We ran DFT-r2SCAN on a trigonal ordered Mg0.5Cd0.5S0.5Se0.5(11-20) slab [P3m1] (12.5 Å film) and found that its EA is 3.8 eV.
When a trigonal TaWMo(11-20) slab [P3m1] (6.8 Å film) is calculated with rev-vdW-DF2 (remark: doubtful: it includes the strain energy of another functional's geometry), the E_surf is 3.4 J m-2.
When orthorhombic Ti2PtNiSi2 [Pmc21] is calculated with PET-OMat-S+D3(BJ) (machine-learned potential), the bulk modulus is 193 GPa.
When a sheet of B4N3P [R-3m] (2 layers) is calculated with PBE+D3, the valence band maximum below the vacuum level is 6.0 eV.
When the (010) surface of SrMgF4 [Cmc21] (14.7 Å film) is calculated with DFT-PBE, the average nearest-neighbor distance is 2.071 Å, the separation of the film's two opposite outermost atomic planes is 13.22 Å and the separation of the closest pair of atoms is 1.953 Å.
When beta-CuI [P63mc] is calculated with DFT-PBEsol, the length of lattice vector a is 4.212 Å, the cell length c is 6.937 Å, the ρ is 5.935 g/cc, the average nearest-neighbor distance is 2.584 Å and the separation of the closest pair of atoms is 2.584 Å. In the lab, it shows a = 4.31 Å (wurtzite, 298 K). In the lab, CuI (marshite, F-43m) shows a density of 5.63 g/cm³.
When a tetragonal K2PtH4(100) slab [I4/mmm] (11.3 Å film) is calculated with PET-OMat-S (machine-learned potential), the E_surf is 0.2 J m-2.
We ran revPBE+D3(BJ) on triclinic CaMgGe4O10 [P1] (remark: doubtful: it includes the strain energy of another functional's geometry) and found that its formation energy per atom is -2.0 eV atom⁻¹.
When rhombohedral ordered Ga0.5Al0.5As0.5Sb0.5 [R3m] is calculated with DFT (LDA), the harmonic mean of the directional hole effective masses is 0.118 m_e, the G_Hill is 36.40 GPa, the aggregate Young's modulus Y (VRH) is 91.89 GPa, the C11 is 120.5 GPa and the C12 is 40.27 GPa.
When MgZnO2 [P4/mmm] is calculated with SevenNet-0 (machine-learned potential), the ΔE_mix vs. Fm-3m MgO and Fm-3m ZnO is -11.21 meV/atom.
We ran PET-OMat-S (machine-learned potential) on orthorhombic ordered Sc0.5In0.25Ga0.25N [Pmm2] and found that its formation energy per atom is -0.9 eV atom⁻¹.
We ran revPBE on a tetragonal NiCuAl2(110) slab [P4/mmm] (6.2 Å film) and found that its work function Φ is 4.5 eV.
When Te substituting for As in a sheet of Fe2AsI (25% Te) is calculated with DFT-PBEsol, the density of states within about 0.4 eV of the Fermi energy is 0.577 states/eV per atom, the spin polarization near E_F is -23.30 %, the M_tot per cell is 22.66 μ_B and the maximum site-projected spin moment is 2.708 μ_B.
When an orthorhombic ordered Mg0.6Zn0.4O(001) slab [Immm] (7.5 Å film) is calculated with PBE0@PBE, the valence band maximum below the vacuum level is 5.9 eV.
We ran r2SCAN+D4 on the (100) surface of Ga4AlPAs4 [Imm2] (8.0 Å film) (remark: doubtful: the k-points may have missed a band edge, or a crossing of bands) and found that its EA is 4.0 eV.
When monoclinic ScAlTaNbO8 [Cm] is calculated with MACE-MPA-0+D3(BJ) (machine-learned potential), the volume per atom is 13 Å³/atom.
We ran DFT-PBEsol on wurtzite CdS [P63mc] and found that its length of lattice vector a is 4.131 Å, its cell length c is 6.722 Å, its ρ is 4.830 g/cc, its average nearest-neighbor distance is 2.525 Å and its avg. distance from Cd to its 4 NNs is 2.527 Å. In experiments on it, a = 4.15, c = 6.73 Å (greenockite (wurtzite)) and the density is 4.82 g/cm³ (300 K).
When a neutral Se-on-P antisite defect (Se_P) in a sheet of MnP2GeSe6 (30-atom cell) is calculated with DFT-PBEsol, the work function Φ is 4.8 eV.
When a neutral N-site vacancy (V_N) (next to 3 Ge) in tetragonal ordered Ge2.5Si0.5N4 [I-4] (28-atom cell) is calculated with DFT-PBEsol (remark: doubtful: the moment doesn't fit the electron count, so bands are partly filled on this k-mesh), the M_tot per cell is 0.817 μ_B and the maximum site-projected spin moment is 0.068 μ_B.
When Ge replacing Sb (Ge_Sb) in rhombohedral ordered AlP0.5Sb0.5 [R3m] (1 in 7) is calculated with DFT-PBE, the substitutional energy is 0.5 eV.
When a neutral Si vacancy (next to 4 Si) in SnSi3 [P3m1] (36-atom cell) is calculated with DFT-r2SCAN, the computed energy gap between occupied and unoccupied states is 0.000 eV.
We ran vdW-DF-C09 on an orthorhombic Ga2AlAs2Sb(100) slab [Pmn21] (8.2 Å film) and found that its EA is 4.0 eV.
We ran DFT-r2SCAN on a rutile SnO2(001) slab (4.8 Å film) and found that its average nearest-neighbor distance is 1.968 Å, its separation of the film's two opposite outermost atomic planes is 3.369 Å and its separation of the closest pair of atoms is 1.954 Å.
We ran DFT (LDA) on CuPt-ordered GaAlAs2 [R3m] and found that its length of lattice vector a is 3.985 Å, its cell length c is 19.51 Å, its ρ is 4.577 g/cc, its average nearest-neighbor distance is 2.439 Å and its separation of the closest pair of atoms is 2.436 Å.
When the (100) surface of MnP-type NiSi [Pnma] (5.1 Å film) is calculated with AM05 (remark: doubtful: it includes the strain energy of another functional's geometry), the E_surf is 2.6 J m-2.
We ran DFT-PBEsol on a trigonal ordered Ga0.5In0.5As0.5Sb0.5(11-20) slab [P3m1] (4.4 Å film) and found that its computed electronic band gap is 1.6 eV.
We ran DFT-r2SCAN on Ag replacing Zn (Ag_Zn) in cubic perovskite KZnF3 (1 in 8) and found that its computed largest energy gap near the Fermi level is 3.461 eV and its computed energy gap between occupied and unoccupied states is 0.000 eV.
We ran DFT-PBE on monoclinic LaLuS3 [P21/m] and found that its length of lattice vector a is 6.886 Å, its cell length b is 4.254 Å, its cell length c is 8.483 Å, its ρ is 5.503 g/cc, its average nearest-neighbor distance is 2.737 Å and its angle β between the conventional lattice vectors a and c is 95.32 deg.
We ran SevenNet-l3i5 (machine-learned potential) on a rhombohedral Si2CGe(11-20) slab [R3m] (5.1 Å film) and found that its E_surf is 0.8 J m-2.
We ran DFT-PBE on a sheet of In5GaSe6 (remark: doubtful) and found that its EA is 4.2 eV.
We ran DFT-PBEsol on a vacancy-ordered double perovskite Cs2PtI6(111) slab (19.5 Å film) and found that its valence band maximum below the vacuum level is 5.4 eV.
When a hexagonal ZrTi2(10-10) slab [P6/mmm] (4.0 Å film) is calculated with DFT-PBE, the work function Φ is 3.6 eV.